According to SevenNet-0 (machine-learned potential), CuLa₂S₄ (I4/mmm, no. 139) has a Hill-averaged shear modulus GH of 26.33 GPa, a polycrystalline Young's modulus (Hill) of 71.76 GPa, a C11 of 153.9 GPa, a C12 of 49.81 GPa, a C13 of 58.41 GPa and a C33 of 142.6 GPa. According to PBE, ordered Cd₀.₅Hg₀.₅S (P-4m2, no. 115) (in the unit cell of CdHgSe₂) (remark: doubtful) has a Hill-averaged shear modulus GH of 15.50 GPa, a polycrystalline Young's modulus (Hill) of 38.71 GPa, a C11 of 50.22 GPa, a C12 of 8.54 GPa, a C13 of 18.51 GPa and a C33 of 39.63 GPa. At the PBEsol level, SnMgLi₂ (P6₃/mmc, no. 194) shows a Hill-averaged shear modulus GH of 23.86 GPa, a polycrystalline Young's modulus (Hill) of 57.46 GPa, a C11 of 88.73 GPa, a C12 of 31.18 GPa, a C13 of 0.33 GPa and a C33 of 63.02 GPa. According to r2SCAN+rVV10, ordered In₀.₅Ga₀.₅As (Amm2, no. 38) has a Hill-averaged shear modulus GH of 36.26 GPa, a polycrystalline Young's modulus (Hill) of 91.97 GPa, a Hill-averaged Poisson ratio of 0.268, a hardness (Vickers, empirical estimate) of 5.476 GPa and an aggregate compressional wave velocity VP of 4.557 km/s. According to LDA, GaInAg₂Te₄ (Fmm2, no. 42) has a Hill-averaged shear modulus GH of 15.80 GPa, a polycrystalline Young's modulus (Hill) of 43.02 GPa, a Hill-averaged Poisson ratio of 0.362, an aggregate compressional wave velocity VP of 3.431 km/s, a speed of sound (shear waves, polycrystal) of 1.596 km/s and a θD^el of 171.3 K. According to PET-OMAD-S (machine-learned potential), MoTiTa₂C₂ (P3m1, no. 156) has a Hill-averaged shear modulus GH of 87.40 GPa, a polycrystalline Young's modulus (Hill) of 231.1 GPa, a C11 of 412.8 GPa, a C12 of 108.1 GPa, a C13 of 131.2 GPa and a C33 of 379.7 GPa. At the PET-OMat-S (machine-learned potential) level, NbIrAl2 (I-4m2) shows a Hill-averaged shear modulus GH of 53.44 GPa, a polycrystalline Young's modulus (Hill) of 145.2 GPa, a C11 of 213.7 GPa, a C12 of 180.5 GPa, a C13 of 125.5 GPa and a C33 of 248.8 GPa. At the MACE-MPA-0 (machine-learned potential) level, In₂ZnGeO₆ (P-6m2, no. 187) shows a Hill-averaged shear modulus GH of 40.02 GPa, a polycrystalline Young's modulus (Hill) of 107.4 GPa, a C11 of 213.4 GPa, a C12 of 140.6 GPa, a C13 of 92.12 GPa and a C33 of 96.81 GPa.